* monoclinic hafnium oxide in P2_1/c, No. 14, (S_O + Cu_i) complex, charge 0, spin 1/2, on the O site with 3 Hf at a mean 2.08 Å, about C1 symmetry, nucleus: Hf with 7 O at 2.08 to 2.25 Å and 1 Cu at 2.84 Å, 2.84 Å from the atom with the most spin: HSE06 (remark: hardly checked against measurements for such a metal; this charge is never the stable one; the orbital term is left out, and may be large; the isotropic part lacks core polarization) ¹⁷⁷Hf principal hyperfine coupling constant (smallest in magnitude) -1.60 MHz, ¹⁷⁷Hf HFC principal value Aii (second largest in magnitude) -8.77 MHz, ¹⁷⁷Hf principal hyperfine coupling constant (largest in magnitude) -11.0 MHz